At the DFT (PBEsol) level, the monoclinic Pt3Pd7(100) surface (space group C2/m) (13.7 Å film) shows a near-Fermi-level density of states (DOS, window half-width ≈ 0.2 eV) of 1.967 states/eV per atom.
According to MACE-MPA-0 (machine-learned potential), tetragonal MgZr4Cu (space group P4/mmm) has a cell volume per atom of 21.3 Å^3/atom.
At the r2SCAN+D3(BJ)-ATM level, Ag incorporated on the Mg sublattice (AgMg) (site 2 of 2) in rhombohedral Mg2ZnWO6 (space group R3) (1 in 8) shows a total magnetic moment per cell of 1 μ_B and a largest atomic spin magnetic moment of 0.441 μ_B.
At the DFT (r2SCAN) level, Fe incorporated on the Co sublattice (FeCo) (site 5 of 7) in trigonal CoCu (space group P3m1) (4.76% Fe) shows a near-Fermi-level density of states (DOS, window half-width ≈ 0.4 eV) of 0.571 states/eV per atom, a spin polarisation in the vicinity of the Fermi level of -51.77 %, a total magnetic moment per cell of 38.02 μ_B and a largest atomic spin magnetic moment of 2.827 μ_B.
At the DFT (r2SCAN) level, CaZnSi (space group P63/mmc) shows a cell volume per atom of 21.0 Å^3/atom.
At the DFT (r2SCAN) level, K2LiRhF6 (space group Fm-3m) (remark: doubtful) shows a hole eff. mass (directional harmonic avg.) of 4.965 m_e.
At the DFT (r2SCAN) level, Sn incorporated on the Cr sublattice (SnCr) (site 1 of 2) in trigonal TiCrN2 (space group P-3m1) (1 in 12) (remark: not the ground state) shows a substitution energy E_sub of 3.69 eV.
At the DFT (r2SCAN) level, Al incorporated on the In sublattice (AlIn) (site 3 of 4) in monoclinic In4Ga3As7 (space group Cm) (1 in 12) shows a calculated largest gap near E_F of 0.405 eV and a calculated HOMO-LUMO gap of 0.405 eV.